With r2SCAN+SOC, we obtain for SrAu3Al2 (P6/mmm, No. 191) (remark: doubtful) a density of electronic states g(E) within roughly 0.2 eV on either side of the Fermi level of 0.363 states/eV per atom.
Calculations on Sn2GePb (I-42d, No. 122) (+1.5% uniaxial strain along [001]) with PBEsol yield a density of electronic states g(E) within roughly 0.2 eV on either side of the Fermi level of 0.112 states/eV per atom, an energy relative to the unstrained structure of 0.831 meV per atom and a uniaxial stress (tension positive) of 0.580 GPa.
With r2SCAN, we obtain for D019 Ni3Sn a density of electronic states g(E) within roughly 0.2 eV on either side of the Fermi level of 0.573 states/eV per atom.
Calculations on Ni7Ge (P-6m2, No. 187) (+1.2% biaxial strain in the (0001) plane) with rVV10 yield a density of electronic states g(E) within roughly 0.2 eV on either side of the Fermi level of 1.637 states/eV per atom, a degree of spin polarisation around EF of -65.58 %, a largest on-site spin moment of 0.635 Bohr magnetons, an energy relative to the unstrained structure of 3.440 meV per atom and a mean in-plane normal stress in the tension-positive convention of 3.708 GPa.
Calculations on NaHg2LaP2 (P-3m1, No. 164) with LDA yield a density of electronic states g(E) within roughly 0.2 eV on either side of the Fermi level of 0.313 states/eV per atom.
Calculations on FeCo2PtN (P4/mmm, No. 123) (+1% biaxial strain in the (001) plane) with PBEsol yield a density of electronic states g(E) within roughly 0.2 eV on either side of the Fermi level of 0.878 states/eV per atom, a degree of spin polarisation around EF of -61.99 %, a largest on-site spin moment of 2.556 Bohr magnetons, an orbital magnetic moment μL of the most magnetic species of 0.034 Bohr magnetons, an energy relative to the unstrained structure of 3.430 meV per atom and a mean in-plane normal stress in the tension-positive convention of 4.949 GPa.
With r2SCAN, we obtain for WMn2B4 (Immm) (+4.5% biaxial strain in the (010) plane) a density of electronic states g(E) within roughly 0.2 eV on either side of the Fermi level of 0.366 states/eV per atom, a degree of spin polarisation around EF of -0.69 % and a largest on-site spin moment of 2.668 Bohr magnetons.
Calculations on Sr2RuAgZn6 (C2/m) with HSE06 yield a density of electronic states g(E) within roughly 0.2 eV on either side of the Fermi level of 0.318 states/eV per atom.
Calculations on RhCo3N (Pm-3m, No. 221) with LDA yield a density of electronic states g(E) within roughly 0.2 eV on either side of the Fermi level of 1.332 states/eV per atom, a degree of spin polarisation around EF of -47.61 % and a largest on-site spin moment of 1.485 Bohr magnetons.
With PBEsol, we obtain for Ti2CoPtSi2 (R3m, No. 160) a density of electronic states g(E) within roughly 0.2 eV on either side of the Fermi level of 0.652 states/eV per atom.
With PBEsol, we obtain for Mn3Co4Si (I4/mmm) a density of electronic states g(E) within roughly 0.2 eV on either side of the Fermi level of 0.564 states/eV per atom, a degree of spin polarisation around EF of 94.58 %, a largest on-site spin moment of 2.840 Bohr magnetons, a magnetocrystalline anisotropy energy (MAE, easy axis positive) of 0.007 meV per atom, a magnetocrystalline anisotropy energy density (positive for an easy axis) of 0.105 MJ/m³ and an orbital magnetic moment μL of the most magnetic species of 0.012 Bohr magnetons.
Calculations on HfZr2N (Cmc21, No. 36) (-3% biaxial strain in the (010) plane) with v2-sregTM yield a density of electronic states g(E) within roughly 0.2 eV on either side of the Fermi level of 0.677 states/eV per atom.